compound	case	functional	angle subtended at Si by two H atoms [°]
gaseous SiH2FBr	name: bromofluorosilane	ωB97X-D3(BJ)	113